First-principles data

PBEsol predicts that SrP3 [#12] has a softest optical mode frequency at q = 0 (negative if unstable) of 70.86 cm^-1.
r2SCAN gives nickel digermanide [#225] an EPC constant λ of 0.404 and an electronic mean free path ℓ at room temperature of 9.482 nm.
PBEsol predicts that CaInAuAl [#36] has an incompressibility of 72 GPa.
HSE06 predicts that Sc2AlN3 [#139] (external pressure of 3 GPa) has a (V − V0)/V0 of -1.308 %.
r2SCAN0 gives Sr2MgBi2 [#36] a theoretical bandgap energy of 1.9 eV.
PBEsol gives ScAgO2 [#194] (external pressure of 16 GPa) (remark: without LO-TO splitting) an ω_max(Γ) of 756 cm^-1.
r2SCAN gives Sr2IrPdN2 [#47] a formation energy from the elements of -0.7 eV per atom.
HISS predicts that Fe3ZnC [#221] has a theoretical bandgap energy of 0.0 eV.
MACE-MPA-0 (machine-learned potential) predicts that ordered MgS0.2Te0.8 [#119] has a formation energy from the elements of -1.0 eV per atom.
HSE06 gives MgYZn2Al [#119] (same cell size and shape as MgYZn2In) a density of states within about 0.2 eV of the Fermi energy of 0.443 states/eV per atom.
HSE06 gives GaB3As3P [#156] a formation energy from the elements of -0.1 eV per atom.
HISS gives CdHOBr [#186] (under biaxial strain of +3% in the (0001) plane) a theoretical bandgap energy of 3.5 eV.